{"compound": "Si", "system": "substitutional Zn atom complexed with Na in an interstitial position, charge 0, spin 1/2, about Cs symmetry, nucleus: Si with 4 Si at 2.35 to 2.36 Å, 6.05 Å from the atom with the most spin", "method": "DFT-HSE06", "remark": "probably depends on the cell's size; the isotropic part lacks core polarization", "isotropic part of the ²⁹Si hyperfine tensor [MHz]": -6.49, "²⁹Si anisotropic hyperfine parameter b (with A∥ = a + 2b) [MHz]": -3.56}